Computed values

dissociation of adsorbed N<sub>2</sub>H<sub>4</sub> into 2 adsorbed NH<sub>2</sub> on Mo(321) at an acac precoverage of 1.8 nm⁻², 1.67 nm² cell, acac: acetylacetonate by harmonic transition-state theory on rev-vdW-DF2 (remark: this method missed its lab check on clean surfaces' barriers; the layer has a lower arrangement that the search missed; any barrier to entering the layer is left out) → log₁₀ of the reaction probability per gas-surface collision at 300 °C, without blocking by the layer 0.0
dissociation of adsorbed HCOOH into adsorbed HCO and adsorbed OH on Ir(211) bearing 1.6 acetylacetonate ligands per nm², 1.82 nm² cell, acac: acetylacetonate by harmonic transition-state theory on optB88-vdW//rev-vdW-DF2 (remark: the same calculation in rev-vdW-DF2 missed its lab check on clean surfaces' barriers; the layer has a lower arrangement that the search missed; counts from the reactant's rearranged layer; the top may be too high, as its layer is in a higher form than the reactant's; the search may have missed a lower arrangement of the layer; any barrier to entering the layer is left out) → log₁₀ of the reaction probability per gas-surface collision at 300 °C, without blocking by the layer -1.5
the reaction HCOOH* → COOH* + H* on Ru(10-15) precovered with 1.8 (EtCp) per nm², 1.69 nm² cell by harmonic transition-state theory on rev-vdW-DF2 (remark: this method missed its lab check on clean surfaces' barriers; any barrier to entering the layer is left out; the saddle is mainly another motion than the bond's breaking) → log₁₀ of the reaction probability per gas-surface collision at 300 °C, without blocking by the layer 0.0